anatase TiO2 with 4 Sb for Ti and 1 Ti vacancy in 16 formula units, lowest arrangement found, stress-free, space group P1, the ideal anatase cell's axes a ≤ b; DFT-LDA (remark: the same calculation in PBEsol on the r2SCAN+rVV10 structure missed its lab check); aa component of the electronic dielectric tensor: 5.63; ε^∞_bb: 5.59; c-axis electronic dielectric constant: 5.43
SrZrO3 (perovskite, 8 f.u.) with 1 Zn-for-Zr and 2 Nb-for-Zr substitutions, most stable configuration found, fully relaxed, P-1 symmetry, pseudocubic a ≤ b ≤ c; DFT-LDA (remark: the same calculation in PBEsol on the r2SCAN+rVV10 structure missed its lab check); aa component of the electronic dielectric tensor: 4.84; ε^∞_bb: 4.81; c-axis electronic dielectric constant: 4.83
SrZrO3 (perovskite, 8 f.u.) with 1 Bi-for-Sr and 1 Li-for-Sr substitutions, configuration: lowest-energy found, stress: none, space group: Pm, axes: pseudocubic (a ≤ b ≤ c); PBEsol on r2SCAN+rVV10 geometries (remark: this method missed its lab check); aa component of the electronic dielectric tensor: 4.86; ε^∞_bb: 4.79; c-axis electronic dielectric constant: 4.88
perovskite CaTiO3 with 1 Ce for Ti in 8 formula units, stress-free, space group P1, pseudocubic axes a ≤ b ≤ c; GGA-PBEsol (remark: the same calculation in PBEsol on the r2SCAN+rVV10 structure missed its lab check); aa component of the electronic dielectric tensor: 5.80; ε^∞_bb: 5.75; c-axis electronic dielectric constant: 5.71
SrZrO3/BaZrO3 superlattice (perovskite structure, (110) orientation), 1 cation planes alternating with 1, at zero stress, P42/nmc space group, pseudo-cubic axes ordered a ≤ b; GGA-PBEsol (remark: the same calculation in PBEsol on the r2SCAN+rVV10 structure missed its lab check; its symmetry isn't settled); aa component of the electronic dielectric tensor: 4.81; ε^∞_bb: 4.81; c-axis electronic dielectric constant: 4.84
anatase TiO2 co-doped with 1 Lu on Ti and 1 F on O sites per 16 formula units, lowest-energy configuration found, zero stress, space group Pm, axes of the ideal anatase cell with a ≤ b; GGA-PBEsol (remark: the same calculation in PBEsol on the r2SCAN+rVV10 structure missed its lab check); aa component of the electronic dielectric tensor: 6.30; ε^∞_bb: 6.51; c-axis electronic dielectric constant: 5.94
CaTiO3/CaHfO3 superlattice (perovskite structure, (111) orientation), 2/2 cation-layer sequence, fully relaxed, Pc symmetry, pseudocubic axes in ascending order a ≤ b ≤ c; PBEsol on r2SCAN+rVV10 geometries (remark: this method missed its lab check); aa component of the electronic dielectric tensor: 5.23; ε^∞_bb: 5.27; c-axis electronic dielectric constant: 5.27
perovskite CaTiO3 with 4 Bi for Ca and 4 Sc for Ti in 8 formula units, one quasi-random cell, stress-free, space group Cc, pseudocubic axes a ≤ b ≤ c; GGA-PBEsol (remark: the same calculation in PBEsol on the r2SCAN+rVV10 structure missed its lab check); aa component of the electronic dielectric tensor: 5.85; ε^∞_bb: 5.85; c-axis electronic dielectric constant: 5.82
Zr-doped rock-salt MgO (1 Zr replacing Mg, 1 Mg vacancy, 16 formula units), most stable configuration found, fully relaxed, I4/mmm symmetry, pseudocubic a ≤ b ≤ c; DFT-LDA (remark: the same calculation in PBEsol on the r2SCAN+rVV10 structure missed its lab check); aa component of the electronic dielectric tensor: 3.30; ε^∞_bb: 3.30; c-axis electronic dielectric constant: 3.29
perovskite SrZrO3:Ce (1 Ce_Zr per 8 f.u.), fully relaxed, P-1, pseudocubic setting, a ≤ b ≤ c; DFT-LDA (remark: the same calculation in PBEsol on the r2SCAN+rVV10 structure missed its lab check); aa component of the electronic dielectric tensor: 4.72; ε^∞_bb: 4.77; c-axis electronic dielectric constant: 4.77
anatase TiO2 with 1 Y for Ti and 1 P for Ti in 16 formula units, lowest arrangement found, stress-free, space group Pm, the ideal anatase cell's axes a ≤ b; GGA-PBEsol (remark: the same calculation in PBEsol on the r2SCAN+rVV10 structure missed its lab check); aa component of the electronic dielectric tensor: 6.51; ε^∞_bb: 5.88; c-axis electronic dielectric constant: 5.54
perovskite-phase NaTaO3, (111) epitaxial film at a biaxial misfit strain of 0%, P21/c phase, pseudocubic axes chosen so that a ≤ b ≤ c; PBEsol on r2SCAN+rVV10 geometries (remark: this method missed its lab check; functionals give different space groups); aa component of the electronic dielectric tensor: 5.29; ε^∞_bb: 5.29; c-axis electronic dielectric constant: 5.28